Computed values

Q: What does r2SCAN give for Ca6ZrO8 (Fm-3m)?
A: The formation energy is -3.33 eV/atom.

Q: What does r2SCAN+rVV10 give for the (201) surface plane of Pd-Pt-In-Al compound Pd4PtIn2Al (Pbam, orthorhombic)?
A: The surface energy is 1.51 J/m2.

Task: estimate the band alignment in G0W0 (on r2SCAN's bands) result for the SnTeO4F2 (010) surface (P2/c, monoclinic).
Answer: ionisation energy by G0W0 11.20 eV and electron affinity by G0W0 at the most stable face 7.14 eV

Task: estimate the r2SCAN result for Co2Ni (P-3m1).
Answer: formation energy 0.02 eV/atom

Q: What does r2SCAN+rVV10 give for lead sulfide (C2/m, monoclinic)?
A: The calculated least direct gap is 1.18 eV.
In the lab, PbS (rocksalt, Fm-3m) shows a smallest direct gap of 0.41 eV (300 K).

Task: estimate the PBEsol result for lead hafnate (Pnma, orthorhombic).
Answer: shear modulus 76 GPa and Young's modulus 199 GPa

Q: What does r2SCAN give for the rhenium arsenide ReAs2 (P63/mmc, hexagonal)?
A: The calculated band gap is 0.00 eV.

Task: estimate the r2SCAN+rVV10 result for the tungsten molybdenum telluride WMo2Te6 (Cm, monoclinic).
Answer: net magnetic moment 0.00 μB/atom

Q: What does r2SCAN give for Ni2Pt2As5 (P-6m2)?
A: The bulk modulus is 131 GPa.

Task: estimate the r2SCAN result for the W2Se3S (001) surface (Cmce, orthorhombic).
Answer: ionization energy 5.32 eV

Task: estimate the r2SCAN result for the rhenium gold aluminum silicide Re2Au7Al2Si2 (I4/mmm, tetragonal).
Answer: formation energy -0.26 eV/atom

Q: What does r2SCAN give for Ti2TcNiCuGa (P3m1, trigonal)?
A: The shear modulus is 68 GPa and the Young's modulus is 182 GPa.

Q: What does r2SCAN+U give for ZnNi12O6(OH)8F6 (C2/m)?
A: The density is 5.06 g/cm³ and the energy above competing phases is 30 meV/atom.

Task: estimate the r2SCAN result for the barium palladium selenide BaPdSe (Cmcm, orthorhombic).
Answer: bulk modulus 40 GPa

Q: What does optB86b-vdW give for Ca4Sb2Se3Cl2 (R-3m, rhombohedral)?
A: The formation energy is -1.85 eV/atom.

Task: estimate the r2SCAN result for the neutral point defect v_Nd in strontium neodymium osmium silicide SrNd2Os3Si9 (Fmm2, orthorhombic) (Nd-rich).
Answer: formation energy 5.28 eV